First-principles data

tetragonal BaIr2Si2 [No. 139] by r2SCAN → average QTAIM atomic volume of Ba 25.4 Å3, average QTAIM atomic volume of Ir 23.2 Å3, average QTAIM atomic volume of Si 15.4 Å3
FeNiZn2 [P4/mmm] by r²SCAN + SOC → spin-only saturation magnetization μ₀M_s 0.61 T
BaSnF6 [R-3] by r2SCAN → n(Ba 5p) per atom summed over filled states 6.0, band center ε_5p − E_VBM of occupied Ba states -8.11 eV, n(Sn 5s) per atom summed over filled states 0.5, band center ε_5s − E_VBM of occupied Sn states -4.94 eV, n(Sn 5p) per atom summed over filled states 0.7, band center ε_5p − E_VBM of occupied Sn states -2.70 eV
orthorhombic Sr3Co2O5Cl2 [No. 44] by r²SCAN+U → modulus of rigidity (G) 42.5 GPa, elastic modulus (E) 106 GPa, Poisson ratio 0.25, theoretical density 4.80 g/cm³, bulk modulus of elasticity 62.5 GPa, universal anisotropy index A^U 1.1
orthorhombic Zr3GaP [No. 63] by r2SCAN → n(Zr 4d) per atom summed over filled states 3.1, DOS-weighted average of E − E_F over occupied Zr 4d states -1.91 eV, n(Ga 4s) per atom summed over filled states 1.2, DOS-weighted average of E − E_F over occupied Ga 4s states -6.39 eV, n(Ga 4p) per atom summed over filled states 2.5, DOS-weighted average of E − E_F over occupied Ga 4p states -1.83 eV
orthorhombic ordered Ba0.5Ca0.5Pd [No. 38] by r2SCAN → C_abs/V of a small sphere in water (400–700 nm) 22 μm²/μm³, C_abs/V of a small sphere in water (700–1350 nm) 6.9 μm²/μm³
monoclinic MnCoPt6 [No. 12] by r2SCAN → magnetic moment 1.02 Bohr magnetons per atom
rhombohedral Ba4Zn2In [No. 166] by r2SCAN → resistivity × MFP, worst axis 37.2 ×10⁻¹⁶ Ω m², transport spin polarization -12 %